First-principles data

Within harmonic transition-state theory on RPBE//rev-vdW-DF2, the reaction Rh(cod)(Cp)* + H* → Rh(cod)* + CpH* on Rh(211) (cod: 1,5-cyclooctadiene) (remark: an adsorbate's ring lies on the surface, and has nearly left its metal; the saddle is only one stage's, and another may be higher; a lower path, on which other bonds change too, may exist; DFT didn't follow the whole path) is found to have a log10 of the forward rate constant in s⁻¹ at 200 °C, per site at unit coverages of 5.0, a log10 of the forward rate constant in s⁻¹ at 300 °C, per site at unit coverages of 6.5 and a log10 of the forward rate constant in s⁻¹ at 400 °C, per site at unit coverages of 7.4.

Within harmonic transition-state theory on optB88-vdW//rev-vdW-DF2, the reaction AlH2(Me-amd)* → AlH(Me-amd)* + H* on Al/Cu-terminated θ-CuAl2(101) (Me-amd: N,N'-dimethylacetamidinate) (remark: the same calculation in rev-vdW-DF2 missed its lab check on barriers; no saddle, as the path falls straight to the products) is found to have a log10(k1/s⁻¹), forward step, T = 200 °C of 11.8, a log10(k1/s⁻¹), forward step, T = 300 °C of 12.2, a log10(k1/s⁻¹), forward step, T = 400 °C of 12.4, a common logarithm of the rate constant of the back reaction in s⁻¹ per site, at 300 °C and unit coverages of 9.7 and a log10 γ at 300 °C, γ = reaction probability per gas-surface collision of 0.0.

Within harmonic transition-state theory on rev-vdW-DF2, the reaction SiCl3I* → SiCl2I* + Cl* on Si-terminated Mo5Si3(110) (remark: this method missed its lab check on barriers; DFT didn't follow the whole path) is found to have a log10(k1/s⁻¹), forward step, T = 200 °C of 10.8, a log10(k1/s⁻¹), forward step, T = 300 °C of 11.1, a log10(k1/s⁻¹), forward step, T = 400 °C of 11.4, a common logarithm of the rate constant of the back reaction in s⁻¹ per site, at 300 °C and unit coverages of -2.0 and a log10 γ at 300 °C, γ = reaction probability per gas-surface collision of -0.4.

the reaction Si3H8* → SiH3SiHSiH3* + H* on Si-terminated MnP-type RhSi(011) (axes b < a < c) precovered with 4.4 PF3 per nm² (1.58 nm² cell) was studied in harmonic transition-state theory on r2SCAN+rVV10//rev-vdW-DF2 (remark: the same calculation in rev-vdW-DF2 missed its lab check on clean surfaces' barriers; it may split as it lands), where its log10(k1/s⁻¹), forward step, T = 200 °C equals 7.7, its log10(k1/s⁻¹), forward step, T = 300 °C equals 8.2 and its log10(k1/s⁻¹), forward step, T = 400 °C equals 8.5.

the reaction Ta(cyclo[CCHCHCHCH])(Cp)* → Ta(Cp)* + cyclo[CCHCHCHCH]* on Si-terminated TaSi2(10-12) was studied in harmonic transition-state theory on r2SCAN+rVV10//rev-vdW-DF2 (remark: the same calculation in rev-vdW-DF2 missed its lab check on barriers; an adsorbate's ring lies on the surface, and has nearly left its metal), where its log10(k1/s⁻¹), forward step, T = 200 °C equals 2.4, its log10(k1/s⁻¹), forward step, T = 300 °C equals 4.3 and its log10(k1/s⁻¹), forward step, T = 400 °C equals 5.7.

Within harmonic transition-state theory on RPBE//rev-vdW-DF2, the reaction Ti(CH3)Cl3* + SiH3* → Ti(CH3)Cl2* + SiH3Cl* on Si/Ti-terminated C54-TiSi2(131) (axes a < b < c) (remark: the barrier may be too low, as DFT didn't follow the whole path) is found to have a log10 of the forward rate constant in s⁻¹ at 200 °C, per site at unit coverages of -3.0, a log10 of the forward rate constant in s⁻¹ at 300 °C, per site at unit coverages of -0.1, a log10 of the forward rate constant in s⁻¹ at 400 °C, per site at unit coverages of 1.9 and a common logarithm of the rate constant of the back reaction in s⁻¹ per site, at 300 °C and unit coverages of -1.7.

Within harmonic transition-state theory on rev-vdW-DF2, Mo(CO)6(ads) → Mo(CO)5(ads) + CO(ads) on Mo(321) (remark: this method missed its lab check on barriers) is found to have a log10(k1/s⁻¹), forward step, T = 200 °C of 12.4, a log10(k1/s⁻¹), forward step, T = 300 °C of 12.5, a log10(k1/s⁻¹), forward step, T = 400 °C of 12.5 and a common logarithm of the rate constant of the back reaction in s⁻¹ per site, at 300 °C and unit coverages of 2.5.

Within harmonic transition-state theory on r2SCAN+rVV10//rev-vdW-DF2, the dissociation of adsorbed HN(CH3)2 into adsorbed N(CH3)2 and H on Mo/Si-terminated tetragonal MoSi2(110) (remark: the same calculation in rev-vdW-DF2 missed its lab check on barriers) is found to have a log10(k1/s⁻¹), forward step, T = 200 °C of 0.2, a log10(k1/s⁻¹), forward step, T = 300 °C of 2.6, a log10(k1/s⁻¹), forward step, T = 400 °C of 4.3, a common logarithm of the rate constant of the back reaction in s⁻¹ per site, at 300 °C and unit coverages of 3.4 and a log10 γ at 300 °C, γ = reaction probability per gas-surface collision of -2.7.

Within harmonic transition-state theory on rev-vdW-DF2, the reaction Ru(Me-amd)(CO)2* → Ru(CO)2* + Me-amd* on Al/Ru-terminated RuAl(110) (Me-amd: N,N'-dimethylacetamidinate) (remark: this method missed its lab check on barriers; only an estimate, as no saddle converged) is found to have a log10(k1/s⁻¹), forward step, T = 200 °C of 4.6, a log10(k1/s⁻¹), forward step, T = 300 °C of 6.0, a log10(k1/s⁻¹), forward step, T = 400 °C of 7.1 and a common logarithm of the rate constant of the back reaction in s⁻¹ per site, at 300 °C and unit coverages of 6.5.

Within harmonic transition-state theory on rev-vdW-DF2, the dissociation step Al(CH3)3(ad) → Al(CH3)2(ad) + CH3(ad) on Ru(10-15) precovered with 7.4 × 10¹⁴ CH3/cm² (supercell area of 1.35 nm²) (remark: this method missed its lab check on clean surfaces' barriers; a bond is so stretched that an adsorbate may be little more than its pieces; the layer rearranges into a higher form than its reference, and a lower one may exist; an adsorbed state may be short-lived; may be too fast, as any rise to the separated fragments isn't counted) is found to have a log10(k1/s⁻¹), forward step, T = 200 °C of 10.4, a log10(k1/s⁻¹), forward step, T = 300 °C of 10.8 and a log10(k1/s⁻¹), forward step, T = 400 °C of 11.1.

Within harmonic transition-state theory on rev-vdW-DF2, CH3OH(ads) → CH2OH(ads) + H(ads) on the Ir(100) surface (remark: this method missed its lab check on barriers) is found to have a log10(k1/s⁻¹), forward step, T = 200 °C of 7.7, a log10(k1/s⁻¹), forward step, T = 300 °C of 8.4, a log10(k1/s⁻¹), forward step, T = 400 °C of 8.9, a common logarithm of the rate constant of the back reaction in s⁻¹ per site, at 300 °C and unit coverages of 4.0 and a log10 γ at 300 °C, γ = reaction probability per gas-surface collision of -1.6.

Within harmonic transition-state theory on r2SCAN+rVV10//rev-vdW-DF2, the reaction AlCpCl2* → AlCpCl* + Cl* on Al-terminated Ni2Al3(10-11) (remark: the same calculation in rev-vdW-DF2 missed its lab check on barriers) is found to have a log10(k1/s⁻¹), forward step, T = 200 °C of 7.6, a log10(k1/s⁻¹), forward step, T = 300 °C of 8.2, a log10(k1/s⁻¹), forward step, T = 400 °C of 8.6, a common logarithm of the rate constant of the back reaction in s⁻¹ per site, at 300 °C and unit coverages of 8.0 and a log10 γ at 300 °C, γ = reaction probability per gas-surface collision of 0.0.

Within harmonic transition-state theory on rev-vdW-DF2, the reaction AlI3* → AlI2* + I* on Al-terminated Al3Ti(110) precovered with 3.6 N(CH3)2 per nm² (supercell area of 1.4 nm²) (remark: this method missed its lab check on clean surfaces' barriers; the layer rearranges into a higher form than its reference, and a lower one may exist; the barrier may be too high, as the path starts above the reactants' lowest state; the saddle has no imaginary mode on a rigid slab; may be too fast, as any rise to the separated fragments isn't counted) is found to have a log10(k1/s⁻¹), forward step, T = 200 °C of 0.5, a log10(k1/s⁻¹), forward step, T = 300 °C of 2.5 and a log10(k1/s⁻¹), forward step, T = 400 °C of 3.9.

Within harmonic transition-state theory on RPBE//rev-vdW-DF2, Ta(N(CH3)2)5(NH3)* → Ta(N(CH3)2)4(NH3)* + N(CH3)2* on N-terminated ε-TaN(10-11) is found to have a log10(k1/s⁻¹), forward step, T = 200 °C of 13.0, a log10(k1/s⁻¹), forward step, T = 300 °C of 13.1, a log10(k1/s⁻¹), forward step, T = 400 °C of 13.1 and a common logarithm of the rate constant of the back reaction in s⁻¹ per site, at 300 °C and unit coverages of -2.5.

the surface reaction SiH2Cl2* → SiHCl2* + H* over CoSi(100) (Co/Si termination) at a Me-amd coverage of 3.2 per nm² (1.56 nm² cell, Me-amd: N,N'-dimethylacetamidinate) was studied in harmonic transition-state theory on rev-vdW-DF2 (remark: this method missed its lab check on clean surfaces' barriers; it may split as it lands; the layer has a lower arrangement that the search missed; only an estimate, as no saddle converged), where its log10(k1/s⁻¹), forward step, T = 200 °C equals 11.8, its log10(k1/s⁻¹), forward step, T = 300 °C equals 11.6 and its log10(k1/s⁻¹), forward step, T = 400 °C equals 11.5.

Within harmonic transition-state theory on optB88-vdW//rev-vdW-DF2, the CHCCHCHCC* → CCHCHCC* + CH* step on Al-terminated D0₂₃ ZrAl3(110) (remark: the same calculation in rev-vdW-DF2 missed its lab check on barriers) is found to have a log10(k1/s⁻¹), forward step, T = 200 °C of 2.9, a log10(k1/s⁻¹), forward step, T = 300 °C of 4.7, a log10(k1/s⁻¹), forward step, T = 400 °C of 6.0 and a common logarithm of the rate constant of the back reaction in s⁻¹ per site, at 300 °C and unit coverages of 3.3.

Within harmonic transition-state theory on r2SCAN+rVV10//rev-vdW-DF2, the reaction Hf(N(CH3)2)2(NH2)(Cp)* → Hf(HN(CH3)2)(N(CH3)2)Cp(NH)* on Hf/N-terminated HfN(100) (remark: the same calculation in rev-vdW-DF2 missed its lab check on barriers; a much lower path may exist) is found to have a log10(k1/s⁻¹), forward step, T = 200 °C of -4.0, a log10(k1/s⁻¹), forward step, T = 300 °C of -0.9, a log10(k1/s⁻¹), forward step, T = 400 °C of 1.3 and a log10 of the reverse rate coefficient in s⁻¹ at 300 °C of 5.8.

Within harmonic transition-state theory on r2SCAN+rVV10//rev-vdW-DF2, cyclo[C(CH3)N(CH3)SiHN(CH3)]* → cyclo[C(CH3)N(CH3)SiN(CH3)]* + H* on the Ni/Si-terminated NiSi(010) surface (axes b < a < c) (remark: the same calculation in rev-vdW-DF2 missed its lab check on barriers) is found to have a log10(k1/s⁻¹), forward step, T = 200 °C of 3.9, a log10(k1/s⁻¹), forward step, T = 300 °C of 5.6, a log10(k1/s⁻¹), forward step, T = 400 °C of 6.7 and a common logarithm of the rate constant of the back reaction in s⁻¹ per site, at 300 °C and unit coverages of 6.1.

Within harmonic transition-state theory on rev-vdW-DF2, the reaction SiCH3* + H* → CH4* + Si* on Sc/Si-terminated ScSi(010) (axes c < a < b) (remark: this method missed its lab check on barriers; only an estimate, as no saddle converged) is found to have a log10 of the forward rate constant in s⁻¹ at 200 °C, per site at unit coverages of 2.0, a log10 of the forward rate constant in s⁻¹ at 300 °C, per site at unit coverages of 4.0, a log10 of the forward rate constant in s⁻¹ at 400 °C, per site at unit coverages of 5.4 and a common logarithm of the rate constant of the back reaction in s⁻¹ per site, at 300 °C and unit coverages of 0.1.

Within harmonic transition-state theory on r2SCAN+rVV10//rev-vdW-DF2, the reaction ScI3* + Al* → ScI2* + AlI* on Al/Sc-terminated Al3Sc(111) precovered with 16.4 Al per nm² (1.16 nm² cell) (remark: the same calculation in rev-vdW-DF2 missed its lab check on clean surfaces' barriers; the surface itself rearranges; the layer rearranges into a lower form than its reference; an adsorbed state may be short-lived; a lower minimum lies just before the saddle; may be too fast, as any rise to the separated fragments isn't counted) is found to have a log10 of the forward rate constant in s⁻¹ at 200 °C, per site at unit coverages of 6.6, a log10 of the forward rate constant in s⁻¹ at 300 °C, per site at unit coverages of 7.6 and a log10 of the forward rate constant in s⁻¹ at 400 °C, per site at unit coverages of 8.3.

Within harmonic transition-state theory on r2SCAN+rVV10//rev-vdW-DF2, the reaction Ni(CH3CH(CH3)NCHCHNC(CH3)CH3)(iPr-dad)* → Ni(iPr-dad)* + CH3CH(CH3)NCHCHNC(CH3)CH3* on Ni(111) (iPr-dad: 1,4-diisopropyl-1,4-diazabutadiene) (remark: the same calculation in rev-vdW-DF2 missed its lab check on barriers; its magnetic state may differ from rev-vdW-DF2's; close to its periodic image, so may depend on the cell's size; the saddle has no imaginary mode on a rigid slab) is found to have a log10(k1/s⁻¹), forward step, T = 200 °C of -0.6, a log10(k1/s⁻¹), forward step, T = 300 °C of 1.8 and a log10(k1/s⁻¹), forward step, T = 400 °C of 3.5.

Within harmonic transition-state theory on rev-vdW-DF2, the reaction Co(iPr-amd)2* → Co(iPr-amd)* + iPr-amd* on Co/Si-terminated CoSi2(110) (iPr-amd: N,N'-diisopropylacetamidinate) (remark: this method missed its lab check on barriers; the surface itself rearranges; DFT didn't follow the whole path; further bonds break past the saddle) is found to have a log10(k1/s⁻¹), forward step, T = 200 °C of 7.4, a log10(k1/s⁻¹), forward step, T = 300 °C of 8.4, a log10(k1/s⁻¹), forward step, T = 400 °C of 9.1, a common logarithm of the rate constant of the back reaction in s⁻¹ per site, at 300 °C and unit coverages of -20.3 and a log10 γ at 300 °C, γ = reaction probability per gas-surface collision of 0.0.

dissociation of adsorbed SiCl4 into SiCl3* and Cl* on the Ru/Si-terminated (110) surface of CsCl-type RuSi at an extra Si precoverage of 14.4 nm⁻² (supercell area of 0.97 nm²) was studied in harmonic transition-state theory on optB88-vdW//rev-vdW-DF2 (remark: the same calculation in rev-vdW-DF2 missed its lab check on clean surfaces' barriers; DFT didn't follow the whole path), where its log10(k1/s⁻¹), forward step, T = 200 °C equals 3.8, its log10(k1/s⁻¹), forward step, T = 300 °C equals 5.3, its log10(k1/s⁻¹), forward step, T = 400 °C equals 6.3 and its log10 γ at 300 °C, γ = reaction probability per gas-surface collision equals -6.1.

the reaction Mo(NH3)I2* → Mo(NH3)I* + I* on Mo/N-terminated β-Mo2N(001) was studied in harmonic transition-state theory on RPBE//rev-vdW-DF2 (remark: the saddle has no imaginary mode on a rigid slab; the saddle is mainly another motion than the bond's breaking), where its log10(k1/s⁻¹), forward step, T = 200 °C equals 12.2, its log10(k1/s⁻¹), forward step, T = 300 °C equals 12.3, its log10(k1/s⁻¹), forward step, T = 400 °C equals 12.3 and its common logarithm of the rate constant of the back reaction in s⁻¹ per site, at 300 °C and unit coverages equals 9.0.